First-principles data

| crystal | space group | case | functional | remark | result |
|---|---|---|---|---|---|
| BaZnGa$_{2}$Al intermetallic | I$\bar{4}$m2 | point defect O$_\text{i}^{×}$, 25-atom cell | r²SCAN | - | mean density of states in a window of roughly ±0.4 eV centred on E$_{F}$ 0.321 states/eV per atom |
| magnesium bismuth nitride (Mg$_{2}$BiN) | R$\bar{3}$m | (11$\bar{2}$0) surface plane, 4.9 Å film | PBEsol | doubtful | mean density of states in a window of roughly ±0.2 eV centred on E$_{F}$ 0.328 states/eV per atom |
| zirconium niobium tungsten nitride (ZrNbW$_{2}$N$_{4}$) | P$\bar{6}$m2 | (11$\bar{2}$0) surface plane, 5.9 Å film | PBEsol | - | electron work function 3.97 eV |
| CsK2Cl3 | Immm | (010) surface, 13.1 Å film | r²SCAN+SOC | doubtful: it includes the strain energy of another functional's geometry | surface energy γ 0.11 J/m^2 |
| IrRh$_{5}$Pt$_{4}$ intermetallic | P4/mmm | point defect Ag$_\text{Rh}$ (site 2 of 3), 10% Ag | PBEsol | - | mean density of states in a window of roughly ±0.4 eV centred on E$_{F}$ 1.377 states/eV per atom |
| thortveitite-type calcium pyroarsenate | - | point defect Sn$_\text{As}$, 1 in 6 | PBEsol+D3(BJ) | doubtful: it includes the strain energy of another functional's geometry | ΔE$_{sub}$ 2.08 eV |
| barium hafnium selenide (BaHfSe$_{3}$) | Cmcm | (001) surface plane, 5.2 Å film | PBEsol | - | ionisation energy 4.76 eV |
| SrNi$_{2}$Zn$_{3}$ intermetallic | P6/mmm | - | PBEsol | - | mean density of states in a window of roughly ±0.4 eV centred on E$_{F}$ 0.500 states/eV per atom; isotropic shear modulus μ (Hill approximation) 43.70 GPa; Young's modulus E in the Hill approximation 113.2 GPa; single-crystal elastic constant C11 133.0 GPa; single-crystal elastic constant C12 50.91 GPa; single-crystal elastic constant C13 76.70 GPa |
| calcium thorium iodide (CaThI$_{6}$) | C2/m | 2D sheet, 1 layer | r²SCAN | - | ionisation energy 6.70 eV |
| strontium tin sulfide (Sr$_{2}$SnS$_{3}$) | C2/c | - | PBEsol | - | isotropic shear modulus μ (Hill approximation) 27.98 GPa; Young's modulus E in the Hill approximation 70.76 GPa; VRH Poisson's ratio 0.265; longitudinal acoustic velocity (polycrystalline average) 4.593 km/s; transverse acoustic velocity v$_{T}$ in polycrystalline form 2.598 km/s |
| Ni$_{4}$AuAl$_{3}$ intermetallic | P4/mmm | point defect Zn$_\text{Al}$ (site 1 of 3), 1 in 12 | SG4 | - | mean density of states in a window of roughly ±0.4 eV centred on E$_{F}$ 0.472 states/eV per atom |
| SrCaAuAl | Amm2 | (010) surface, 8.7 Å film | r²SCAN+SOC | - | electron work function 2.88 eV |
| hafnium nickel silicide (Hf$_{2}$NiSi$_{2}$) | P4/mbm | point defect Ni$_\text{Si}^{×}$, 30-atom cell, from the pure elements | r²SCAN | - | defect formation enthalpy ΔH$_{f}$ 0.73 eV |
| magnesium lead tin selenide (MgPb$_{3}$Sn$_{2}$Se$_{6}$) | P3m1 | point defect V$_\text{Se}^{×}$ (site 5 of 6), 36-atom cell | PBEsol | - | computed HOMO-LUMO gap 0.077 eV |
| Sr4IrAu | P4/mmm | (101) surface, 16.9 Å film | r²SCAN+SOC | - | electron work function 2.56 eV |
| Sc4Pt2CuZn | R-3m | (11-20) surface, 4.6 Å film | HISS | - | computed E$_{g}$ 0.00 eV |
| barium strontium chloride (Ba$_{2}$SrCl$_{6}$) | Immm | (110) surface plane, 8.2 Å film | MS-PBEl | - | ionisation energy 7.21 eV |
| SrSeO$_{4}$ (strontium selenate) | I4$_{1}$/a | (001) surface plane, 12.1 Å film | HSE03 | - | E$_{vac}$ − E$_{CBM}$ 2.81 eV |
| CoIn$_{2}$ intermetallic | I4/mcm | (101) surface plane, 4.2 Å film | HSE06 | doubtful: it includes the strain energy of another functional's geometry | surface energy γ 0.91 J/m^2 |
| CuInTe$_{2}$ (copper indium telluride) | R3m | point defect Cu$_\text{i}^{×}$, 28-atom cell | r²SCAN | - | mean density of states in a window of roughly ±0.4 eV centred on E$_{F}$ 0.185 states/eV per atom |
| Rb$_{2}$Cd$_{2}$SSe$_{2}$ | C2/m | point defect V$_\text{Cd}^{×}$, 28-atom cell, from the pure elements | r²SCAN | - | defect formation enthalpy ΔH$_{f}$ 3.54 eV |
| MgCd3S2Te2 | Cm | - | HSE06 | - | unit-cell edge length a 14.44 Å; b lattice parameter 4.370 Å; unit cell dimension c 7.560 Å; calculated density 4.826 g/cc; mean nearest-neighbour distance 2.593 Å; β angle of the conventional unit cell 100.8 ° |
| MoCo$_{5}$Pt$_{6}$ intermetallic | Immm | - | PET-OMat-S (machine-learned potential) | - | isotropic shear modulus μ (Hill approximation) 104.8 GPa; Young's modulus E in the Hill approximation 263.4 GPa; VRH Poisson's ratio 0.257; longitudinal acoustic velocity (polycrystalline average) 4.513 km/s; transverse acoustic velocity v$_{T}$ in polycrystalline form 2.580 km/s; θ$_{D}$ from elastic constants 356.5 K |
| PtAu$_{3}$ intermetallic | I4/mmm | (100) surface plane, 4.1 Å film | PBEsol | - | mean density of states in a window of roughly ±0.2 eV centred on E$_{F}$ 0.569 states/eV per atom |